Compound, Symmetry, Method, Result
Y3Rh9Sn3Ge2, #189, r2SCAN, Y 4d projected DOS at the Fermi level (states/eV per Y atom) 0.14; Rh 4d projected DOS at the Fermi level (states/eV per Rh atom) 0.18; Sn 5s projected DOS at the Fermi level (states/eV per Sn atom) 0.036; Sn 5p projected DOS at the Fermi level (states/eV per Sn atom) 0.12; Ge 4s projected DOS at the Fermi level (states/eV per Ge atom) 0.060; Ge 4p projected DOS at the Fermi level (states/eV per Ge atom) 0.11
La2AuAl2, #12, r2SCAN, "abs. cross section per particle volume (small sphere in water, 400–700 nm) 19 μm²/μm³; abs. cross section per particle volume (small sphere in water, 700–1350 nm) 5.8 μm²/μm³"
ZrGeTe3Se, Cmc21, r2SCAN+rVV10 shifted to the HSE06 gap, "computed E_onset − E_g 0.31 eV; direct absorption edge (α = 10 μm⁻¹) 1.66 eV; direct contribution to the absorption coefficient at 589 nm 19 per μm; ideal solar cell efficiency η (thickness L = 0.5 μm, direct absorption) 23.9 %"
SrZrSb2, #166, r2SCAN+rVV10, bulk modulus B_0 58 GPa
Nb2W, #139, r2SCAN, L* value 80; CIELAB a* 1; yellowness (b*) 1; C* value in CIELAB color space 2
Li2InBr3, #115, HSE06, computed min. direct gap 3.88 eV; bandgap calculated with spin–orbit coupling (SOC) 3.54 eV
K2VSeS2, #2, r2SCAN+rVV10, mean Bader basin volume V_Bader of K 21.8 Å³; mean Bader basin volume V_Bader of V 10.6 Å³; mean Bader basin volume V_Bader of Se 42.3 Å³; mean Bader basin volume V_Bader of S 35.5 Å³
Ra2NiCoS4, P4mm, r2SCAN, average volume per atom 24.1 Å3/atom
LaSnGe2, #123, r2SCAN, ε_1 at 633 nm -17; imaginary relative permittivity (2nk) at 633 nm 21
La4SnSbS2, #10, r2SCAN+rVV10, La–S nearest-neighbor distance 3.04 Å; La–Sn nearest-neighbor distance 3.17 Å; La–Sb nearest-neighbor distance 3.19 Å
Sc2Mn3Ru, P63/mmc, r2SCAN, shortest Mn–Mn distance 2.51 Å; Mn–Ru nearest-neighbor distance 2.62 Å; Sc–Ru nearest-neighbor distance 3.00 Å
NiGeSe, #14, r2SCAN, "plasma energy ħω_p 1.56 eV; RMS Fermi velocity 3.50 ×10⁵ m/s; ρλ 76.3 ×10⁻¹⁶ Ω m²; ω_p,min 1.47 eV; ω_p,max 1.63 eV; ρ × λ (best axis) 73.1 ×10⁻¹⁶ Ω m²"